| Formula | Functional | Length of the first reactant's niobium–iodine bond undergoing reaction [Å] | Mayer bond order of the reacting Nb-I bond in the first reactant | Hirshfeld charge of Nb in the first reactant [e] | r(Si-H) for the reacting bond of reactant 2 [Å] | Mayer bond order of the reacting Si-H bond in the second reactant | Hirshfeld partial charge on the Si atom of the second reactant [e] |
|---|---|---|---|---|---|---|---|
| homogeneous gas reaction in which NbI5 and SiH2Cl2 swap ligands to yield NbHI4 and SiHCl2I | ωB97X-D3(BJ) | 2.60 | 1.27 | 0.46 | 1.47 | 0.94 | 0.35 |